{"formula": "Ta2GaC MAX phase", "sg": "P63/mmc", "xc": "DFT-r2SCAN", "unit-cell parameter a [Å]": 3.108, "lattice parameter c [Å]": 13.58, "density [g/cm³]": 12.97, "nearest-neighbor distance averaged over all atoms [Å]": 2.336, "minimum distance from C to its nearest neighbors [Å]": 2.179, "first-shell C bond distance (max.) [Å]": 2.179, "observed": "a = 3.1, c = 13.57 Å (MAX phase), density 13.01 g/cm³ (X-ray diffraction)"}